With PET-OMat-S (machine-learned potential), we obtain for monoclinic GeVN2F2 (Pm) a lowest optical phonon at the zone centre (negative if imaginary) of -59.90 cm⁻¹. Calculations on orthorhombic SrAl2TiO6 (Imm2) with rigid-ion Morse (force field) yield a lowest optical phonon at the zone centre (negative if imaginary) of 122.9 cm⁻¹. With MACE-MPA-0 (machine-learned potential), we obtain for LiAg2 (P-62m) a lowest optical phonon at the zone centre (negative if imaginary) of 40.84 cm⁻¹. With LDA, we obtain for hexagonal MoSeTe (P-6m2) ((0001) plane strained biaxially by +2%, remaining dimensions unchanged) a lowest optical phonon at the zone centre (negative if imaginary) of 28.47 cm⁻¹. Calculations on trigonal Ni2In3 (P-3m1) ((0001) in-plane biaxial strain of +1%) with PET-OMat-S (machine-learned potential) yield a lowest optical phonon at the zone centre (negative if imaginary) of 98.05 cm⁻¹. Calculations on tetragonal Li6CdO4 (P42/nmc) with PBE yield a lowest optical phonon at the zone centre (negative if imaginary) of -71.50 cm⁻¹, a mean electronic relative permittivity of 3.439, a long-wavelength refractive index (mean over directions) of 1.854 and a birefringence (extraordinary less ordinary index) of -0.057. Calculations on hexagonal ThZn2 (P6/mmm) ([1-100]–[11-20] shear strain: +2.4%) with PBEsol yield a lowest optical phonon at the zone centre (negative if imaginary) of 111.0 cm⁻¹. Calculations on hexagonal Tl2Se (P63/mmc) (under an applied pressure of 0.5 GPa) with PET-OMAD-S (machine-learned potential) yield a lowest optical phonon at the zone centre (negative if imaginary) of 28.49 cm⁻¹.